LDA gives MoTeS4 in P2/m, no. 10 (+1% biaxial strain in the (100) plane) a density of states within about 0.2 eV of the Fermi energy of 0.726 states/eV per atom, a spin polarisation of the electronic states near the Fermi level of -1.19 % and a max. atomic spin moment ms of 0.732 μ_B. PBEsol predicts that ZnCuSb2 in Amm2 has a density of states within about 0.2 eV of the Fermi energy of 0.320 states/eV per atom, an average vF of 9.608 10⁵ m/s, a polycrystalline shear modulus in the Voigt-Reuss-Hill approximation of 24.50 GPa, a Hill-averaged Young's modulus of 63.91 GPa, a ħω_p (directional average) of 6.741 eV and an orientation-averaged ρλ product of 12.42 10⁻¹⁶ Ω m².